Simulation summary

ωB97X-D3(BJ) run on gaseous GaH2(NEtMe)⁺, doublet, cation of: (ethylmethylamido)dihydridogallium finished: Ga-H distance (center to ligand) = 1.540 Å, Ga-N distance = 1.995 Å, H-Ga-H angle = 141 degrees, smallest H-Ga-N angle = 109 degrees, largest H-Ga-N angle = 110 degrees
ωB97X-D3(BJ) run on gaseous GaH(NMe2)2⁻, doublet, anion of: bis(dimethylamido)hydridogallium (remark: the ion is at best metastable) finished: Ga-H distance (center to ligand) = 1.635 Å, shortest Ga-N distance (center to ligand) = 1.927 Å, longest Ga-N distance (center to ligand) = 1.941 Å, smallest H-Ga-N angle = 107 degrees, largest H-Ga-N angle = 113 degrees, N-Ga-N angle = 103 degrees
ωB97X-D3(BJ) run on gaseous GaH2I, name: dihydridoiodogallium finished: Ga-H distance (center to ligand) = 1.554 Å, Ga-I distance = 2.467 Å, H-Ga-H angle = 127 degrees, H-Ga-I angle = 116 degrees
ωB97X-D3(BJ) run on gaseous GaH(OEt), name: ethoxohydridogallium finished: Ga-H distance (center to ligand) = 1.595 Å, Ga-O distance = 1.792 Å, H-Ga-O angle = 113 degrees
ωB97X-D3(BJ) run on the gas-phase ligand exchange GaF3 + Si2H6 → GaHF2 + SiH3SiH2F finished: Ga-H distance (new bond in the first product) = 1.54 Å, Ga-H Mayer bond order (new bond in the first product) = 0.97, Hirshfeld charge on the Ga in the first product = 0.68 e, Si-F distance (new bond in the second product) = 1.61 Å, Si-F Mayer bond order (new bond in the second product) = 1.06, Hirshfeld charge on the Si at the reaction site in the second product = 0.33 e
ωB97X-D3(BJ) run on gaseous GaH2⁻, singlet, anion of: gallium dihydride finished: Ga-H distance (center to ligand) = 1.705 Å, H-Ga-H angle = 94 degrees
ωB97X-D3(BJ) run on gaseous GaH3(C2H4)⁻, doublet, anion of: (ethylene)trihydridogallium finished: Ga-H distance (center to ligand) = 1.619 Å, shortest Ga-C distance (center to ligand) = 2.093 Å, longest Ga-C distance (center to ligand) = 2.934 Å, smallest C2H4-Ga-H angle = 100 degrees, largest C2H4-Ga-H angle = 123 degrees, H-Ga-H angle = 111 degrees